Q: What does PBEsol ΔSCF on r²SCAN+rVV10 geometries give for a surface Si atom (bonded to 4 Ni and Si, and to Cl and W of the adsorbate; 0.2 Å above the adsorbate-free surface's top heavy atom) beside intact adsorbed WOCl4 on bare NiSi(010), in the setting Pnma, whose b is the shortest axis (coverage 0.89 per nm²) (remark: its lab check passed, but had no case like this; the thin slab distorts; the surface is metastable, as it has a lower form; at best metastable, as a reacted form is lower)?
A: The core-level Si 2p3/2 binding energy (from the Fermi level, calibrated to one measured line) is 99.87 eV and the core-level Si 2p3/2 binding-energy shift (relative to the substrate's own line) is 0.10 eV.

Task: estimate the RPBE ΔSCF on r²SCAN+rVV10 geometries result for a surface Si atom (bonded to 2 Si and 3 Ti, and to O and C of the adsorbate; level with the adsorbate-free surface's top heavy atom) beside intact adsorbed CoCp(CO)2 on clean (001) face of TiSi2 in the C54 structure (areal coverage of 0.64 per square nanometer) (remark: its lab check passed, but had no case like this; the thin slab distorts; the surface is metastable, as it has a lower form; at best metastable, as a reacted form is lower; a bond of the surface opens).
Answer: core-level Si 2p3/2 binding energy (from the Fermi level, calibrated to one measured line) 100.15 eV and core-level Si 2p3/2 binding-energy shift (relative to the substrate's own line) 1.07 eV

Q: What does r²SCAN ΔSCF on r²SCAN+rVV10 geometries give for a Si atom (in H3O3Si; bonded to 2 H and O, and to O of the surface) of the adsorbed product of the step O-SiH3* + O3 → O-SiH2(OOOH)* (earlier: SiH3(NiPr2) binds at O-H and loses NiPr2 as HNiPr2) on α-cristobalite SiO2(101) slab with single (Q3) silanols at a coverage of 4.9 nm⁻² (areal coverage of 0.61 per square nanometer) (remark: its lab check passed, but had no case like this; the product may have lower forms)?
A: The core-level Si 2p3/2 binding energy (from the vacuum level of the adsorbate-free surface, calibrated to one measured line) is 107.82 eV, the core-level Si 2p3/2 binding-energy shift (relative to the substrate's own line) is -0.82 eV, the initial-state part of the Si 2p3/2 shift (relative to the substrate's own line) is -0.85 eV and the final-state (screening) part of the Si 2p3/2 shift (relative to the substrate's own line) is 0.03 eV.

Task: estimate the PBEsol ΔSCF on r²SCAN+rVV10 geometries result for a surface Si atom (bonded to 3 Si, and to O of the adsorbate; level with the adsorbate-free surface's top heavy atom) beside reacted MoO2Cl2 (turned into Cl2HMoO2 (with H from the slab, on Si)) on H-terminated Si(110) (one H per top-layer Si atom) (areal coverage of 0.80 per square nanometer) (remark: its lab check passed, but had no case like this; other products may be lower).
Answer: core-level Si 2p3/2 binding energy (from the vacuum level of the adsorbate-free surface, calibrated to one measured line) 104.87 eV and core-level Si 2p3/2 binding-energy shift (relative to the substrate's own line) 0.84 eV

Q: What does PBEsol ΔSCF on r²SCAN+rVV10 geometries give for a surface Si atom (bonded to 3 Co and 3 Si, and to C of the adsorbate; level with the adsorbate-free surface's top heavy atom) beside reacted AlMe2(OiPr) (split into C4H10AlO (on Co and Si) and CH3 (on Si)) on clean CoSi2(111) with the surface stacking sequence Si/Co/Si (areal coverage of 0.91 per square nanometer) (remark: its lab check passed, but had no case like this; other products may be lower)?
A: The core-level Si 2p3/2 binding energy (from the Fermi level, calibrated to one measured line) is 99.21 eV and the core-level Si 2p3/2 binding-energy shift (relative to the substrate's own line) is -0.36 eV.

Q: What does PBEsol ΔSCF on r²SCAN+rVV10 geometries give for a Si atom (bonded to H and N, and to 2 Ni of the surface) of intact adsorbed SiH3(NiPr2) on clean NiAl(110) (areal coverage of 1.08 per square nanometer) (remark: its lab check passed, but had no case like this; partly dissociated, with a bond stretched by over 18%)?
A: The core-level Si 2p3/2 binding energy (from the Fermi level, calibrated to one measured line) is 100.45 eV.

Task: estimate the HSE06 ΔSCF on r²SCAN+rVV10 geometries result for the pristine (0001) facet of β-phase Si3N4 (remark: its lab check passed, but had no case like this; the surface is metastable, as it has a lower form).
Answer: core-level Si 2p3/2 binding energy (interior line, about 3 Å deep, from the vacuum level, calibrated to one measured line) 106.81 eV and core-level N 1s binding energy (interior line, about 3 Å deep, from the vacuum level, calibrated to one measured line) 402.66 eV

Task: estimate the PBEsol ΔSCF on r²SCAN+rVV10 geometries result for a Si atom (bonded to 3 Ru of the surface) of reacted SiI4 (split into Si (on Ru) and 4 × I (on Ru)) on pristine ruthenium (0001) substrate (areal coverage of 0.99 per square nanometer) (remark: its lab check passed, but had no case like this; other products may be lower).
Answer: core-level Si 2p3/2 binding energy (from the Fermi level, calibrated to one measured line) 98.76 eV

Task: estimate the PBEsol ΔSCF on r²SCAN+rVV10 geometries result for a surface Si atom (bonded to 2 Ge, and to 2 O of the adsorbate; 4.3 Å below the adsorbate-free surface's top heavy atom) beside reacted O3 (split into 3 × O (on Si)) on Si0.5Ge0.5(100) surface with OH bound to the Si atom and H to the Ge atom of each dimer, on alternating sides of the row (areal coverage of 0.82 per square nanometer) (remark: one random arrangement of the alloy; other products may be lower).
Answer: core-level Si 2p3/2 binding energy (from the vacuum level of the adsorbate-free surface, calibrated to one measured line) 104.96 eV and core-level Si 2p3/2 binding-energy shift (relative to the substrate's own line) 1.20 eV

Q: What does r²SCAN ΔSCF on r²SCAN+rVV10 geometries give for a Si atom (bonded to 2 H and 2 Cl) of intact adsorbed SiH2Cl2 on amorphous Al2O3 surface with F at an areal density of 7.2 atoms/nm² (areal coverage of 0.90 per square nanometer) (remark: its lab check passed, but had no case like this; one small patch, and a learned potential made the glass; the surface is metastable, as it has a lower form)?
A: The core-level Si 2p3/2 binding energy (from the vacuum level of the adsorbate-free surface, calibrated to one measured line) is 108.91 eV.

Q: What does PBEsol ΔSCF on r²SCAN+rVV10 geometries give for a Si atom (in Cl5Si2; bonded to 2 Cl and Si, and to O of the surface) of reacted Si2Cl6 (split into Cl5Si2 (on O and Zn) and Cl (on Ga)) on pristine am-InGaZnO4 surface (areal coverage of 0.86 per square nanometer) (remark: its lab check passed, but had no case like this; one small patch, and a learned potential made the glass; other products may be lower)?
A: The core-level Si 2p3/2 binding energy (from the vacuum level of the adsorbate-free surface, calibrated to one measured line) is 108.05 eV.

Q: What does r²SCAN ΔSCF on r²SCAN+rVV10 geometries give for a Si atom (bonded to H and 3 C) of intact adsorbed SiHMe3 on clean TiN(100) (areal coverage of 0.86 per square nanometer) (remark: its lab check passed, but had no case like this; the hole is probably overscreened in this small cell)?
A: The core-level Si 2p3/2 binding energy (from the Fermi level, calibrated to one measured line) is 102.11 eV.

Q: What does RPBE ΔSCF on r²SCAN+rVV10 geometries give for a Si atom (in SiH; bonded to H, and to O and 2 Ir of the surface) of reacted SiH2 (split into SiH (on Ir and O) and H (on Ir)) on Ir(111) slab with a p(2×2) array of O adatoms in threefold fcc positions (¼ monolayer) (areal coverage of 0.98 per square nanometer) (remark: its lab check passed, but had no case like this; other products may be lower)?
A: The core-level Si 2p3/2 binding energy (from the Fermi level, calibrated to one measured line) is 99.81 eV.

Q: What does PBEsol ΔSCF on r²SCAN+rVV10 geometries give for a surface Si atom (bonded to 4 C; 0.6 Å below the surface's top heavy atom; one of 12 alike) of hydrogen-terminated 4H-SiC(000-1) with a single C–H bond on every outermost C atom?
A: The core-level Si 2p3/2 binding energy (from the vacuum level, calibrated to one measured line) is 103.64 eV and the core-level Si 2p3/2 binding-energy shift (relative to the substrate's own line) is 0.20 eV.

Task: estimate the PBEsol ΔSCF on r²SCAN+rVV10 geometries result for a Si atom (in C6H15O3Si; bonded to 3 O, and to O of the surface) of reacted Si(OEt)4 (split into C6H15O3Si (on Mo and O) and C2H5O (on Mo)) on Mo(110)-(2×1) with 0.5 ML of O in threefold hollow sites (areal coverage of 0.89 per square nanometer) (remark: its lab check passed, but had no case like this; other products may be lower).
Answer: core-level Si 2p3/2 binding energy (from the Fermi level, calibrated to one measured line) 102.37 eV